First-principles data

r²SCAN-D4//ωB97X-D3(BJ) run on gaseous ZnH(iPr), name: hydrido(isopropyl)zinc (remark: not checked against measurements) finished: vertical ionization energy = 8.70 eV, adiabatic ionization energy = 8.10 eV
RPBE on rescaled r²SCAN geometries run on ZrN [Fm-3m], free-standing 0.81 nm diameter [110] nanowire, 14 atoms per repeat, as Zr7N7 finished: highest atom-resolved magnetic moment = 0.45 μ_B, lowest signed atom-resolved magnetic moment (positive along the largest moment) = 0.00 μ_B, signed sum of atomic magnetic moments in the 14-atom cell = 1.08 μ_B
rev-vdW-DF2//r²SCAN+rVV10 run on amorphous Al2O3 with 7.2 OH per nm², reaction [C4H10N]* + MoO2Cl2 → Cl* + [C4H10N]MoO2Cl* at a full inhibitor layer of butylamine (bound by BuNH2 + OH* → C4H10N* + H2O; 3.6 per nm²), less one molecule per cell,, 1.11 nm² cell (remark: not checked against measurements; an unconfirmed saddle; one patch of a glass that a learned potential made; other bonds change too; the slab has a lower form) finished: transition-state level, with the zero of energy at the separated reactants = 0.14 eV, activation barrier from the adsorbed state = 1.20 eV
transition-state theory on r²SCAN+rVV10 run on amorphous HfO2 film surface with an areal OH density of 6.7/nm², reaction O-H* + Ru(EtCp)2 → O-Ru(EtCp)* + EtCpH (Ru(EtCp)2 = bis(ethylcyclopentadienyl)ruthenium) at a full inhibitor layer of butanethiol (bound by BuSH + OH* → C4H9S* + H2O; 3.3 per nm²), surface cell area 1.19 nm², p = 10 Pa (remark: not checked against measurements; from a constrained structure, not a true saddle; one patch of a glass that a learned potential made; the separated products may be too high; with estimated vibrations) finished: common logarithm of the net per-site reaction rate in s⁻¹ at 150 °C, competition from other reactions ignored = -13.1, common logarithm of the net per-site reaction rate in s⁻¹ at 250 °C, competition from other reactions ignored = -10.9, common logarithm of the net per-site reaction rate in s⁻¹ at 350 °C, competition from other reactions ignored = -9.5
harmonic transition-state theory on rev-vdW-DF2 run on the reaction COOH* → CO* + OH* on Si-terminated MnP-type RhSi(011) (axes b < a < c) (remark: this method missed its lab check on barriers; the saddle is mainly another motion than the bond's breaking) finished: 200 °C forward rate constant, log10(k/s⁻¹) = 4.3, 300 °C forward rate constant, log10(k/s⁻¹) = 5.9, 400 °C forward rate constant, log10(k/s⁻¹) = 7.0, log10 of the reverse reaction rate per site in s⁻¹ at unit coverages and 300 °C = -3.6
r²SCAN+rVV10 run on α-cristobalite SiO2(101) with 4.9 single silanols per nm², N atom (in C4H13N2OZr; bonded to 2 C and Zr; accepting an H bond from O; one of 2 alike) of the adsorbed product of the step O-Zr(NMe2)3* + H2O → O-Zr(NMe2)2(OH)* + HNMe2 (earlier: Zr(NMe2)4 binds at O-H and loses NMe2 as HNMe2), coverage 0.61 per nm² (remark: the product may have lower forms) finished: minimum N–C bond length = 1.46 Å, largest bonded N–C distance = 1.47 Å, nitrogen–zirconium bond length = 2.12 Å, d(H···A) of the H-bond accepted from O = 1.89 Å, height along the surface normal, measured from the adsorbate-free slab's topmost heavy atom = 1.8 Å
DFT-r2SCAN run on F-43m InAs containing 6.6×10²⁰ cm⁻³ of Ge_As defects (3.7% of As sites), neutral dopants in a periodic supercell, lattice constants fixed at the undoped r2SCAN+rVV10 values, without SOC (remark: not checked against measurements) finished: doping-induced valence band edge shift (aligned at the host cores) = 0.144 eV, spectral weight retained by the valence band edge = 88 %, Ge contribution to the valence band maximum = 9.3 %, energy shift of the bottom of the conduction band on doping, with the cores of the host atoms lined up = 0.083 eV, spectral weight retained by the conduction band edge = 98 %, Ge share of the CB edge = 1.4 %
a collision-limit estimate on ωB97M-V//PBE0-D3(BJ) run on gas-phase reaction NHCl2 → NHCl + Cl (remark: not checked against measurements) finished: log10 of an upper bound on the high-pressure rate constant in s⁻¹ at 200 °C = -5.4, log10 of an upper bound on the high-pressure rate constant in s⁻¹ at 300 °C = -1.5, log10 of an upper bound on the high-pressure rate constant in s⁻¹ at 400 °C = 1.2
transition-state theory on rev-vdW-DF2//r²SCAN+rVV10 run on Si(100)-(2×1) with H-Si-Si-H surface dimers, reaction Si-H* + MoCl5 → Si-Cl* + MoHCl4 (ligand's swap with surface hydrogen), periodic surface cell, 1.18 nm² (remark: not checked against measurements) finished: log10(rate/s⁻¹) per free site from the gas at 1 Torr, 100 °C = 0.3, log10(rate/s⁻¹) per free site from the gas at 1 Torr, 200 °C = 0.2, log10(rate/s⁻¹) per free site from the gas at 1 Torr, 300 °C = 0.2, log10(rate/s⁻¹) per free site from the gas at 1 Torr, 400 °C = 0.2, log10(k/s⁻¹) from the adsorbed state at 100 °C = 3.6, log10(k/s⁻¹) from the adsorbed state at 200 °C = 5.4
PBEsol ΔSCF on r²SCAN+rVV10 geometries run on gaseous dicobalt octacarbonyl (Co2(CO)8), O atom (bonded to C; O-C 1.14 Å; one of 6 alike), in the isolated-molecule limit finished: O 1s BE (vs. E_vac, one-point calibration to experiment) = 540.14 eV, O 1s binding energy shift relative to O bonded to 2 H in gas-phase H2O = 0.24 eV
r²SCAN ΔSCF on r²SCAN+rVV10 geometries run on clean, distorted cubic TaN(100) surface, C atom (bonded to 3 H and Al, and to Ta of the surface; one of 2 alike) of intact adsorbed AlMe3, at a coverage of 0.65/nm² (remark: its lab check passed, but had no case like this; the thin slab distorts; the surface is metastable, as it has a lower form; the slab is probably too thin, so it may be 0.4 eV off) finished: BE(C 1s) relative to the Fermi edge with single-line experimental calibration = 284.70 eV
DFT-r2SCAN run on V [Im-3m], CTB on (112), after in-plane rigid-body translation from the ideal structure, 3% tensile strain normal to the plane, including work against the constant stress (remark: rough) finished: normal displacement across the fault (positive for expansion) = 0.02 Å
transition-state theory on r²SCAN+rVV10 run on bare Co(0001) slab, reaction MoO2Cl2 → MoO2Cl* + Cl* at a full inhibitor layer of acetylacetone (enol) (bound by Hacac → C5H7O2* + ½ H2; 2.7 per nm²), surface cell area 1.47 nm², p = 10 Pa (remark: not checked against measurements; from a constrained structure, not a true saddle; the adsorbed precursor is ionized, so this holds only at about one per cell; the product can fall back, so it assumes a further step that takes 1 s; the top may be a constrained point on the way into the layer; with estimated vibrations) finished: common logarithm of the net per-site reaction rate in s⁻¹ at 250 °C, competition from other reactions ignored = -8.7, common logarithm of the net per-site reaction rate in s⁻¹ at 400 °C, competition from other reactions ignored = -9.8, common logarithm of the net per-site reaction rate in s⁻¹ at 550 °C, competition from other reactions ignored = -10.4
DFT-PBEsol run on wurtzite ZnO with 25% Mg on the cation sublattice, the Mg atoms filling neighboring basal planes in turn, fully relaxed Zn36Mg12O48 supercell (remark: not checked against measurements) finished: v_L along c at constant D = 6.60 km/s
HSE06 on r²SCAN geometries run on a-Ga-Zn-O (cation ratio Ga:Zn = 2:1), Ga atom (bonded to 4 O; 3.02 Å from the defect) at an O vacancy (charge 0; the missing O was bonded to 1 Ga and 2 Zn; nearest metals Zn at 1.3 Å, Ga at 1.8 Å, Zn at 2.8 Å, Ga at 3.0 Å and Zn at 3.1 Å) (remark: such values missed their lab check; a learned potential made the glass; includes a lasting rearrangement of the glass) finished: C_Q(⁷¹Ga) = 20.7 MHz
rev-vdW-DF2 run on the reaction Al(CH3)3Br* + ScBr2* → Al(CH3)2Br* + Sc(CH3)Br2* on Al/Sc-terminated Al3Sc(111) (remark: this method missed its lab check; an adsorbate has partly split; the saddle is only one stage's, and another may be higher; DFT didn't follow the whole path) finished: reaction barrier referenced to the separately adsorbed reactants = 0.22 eV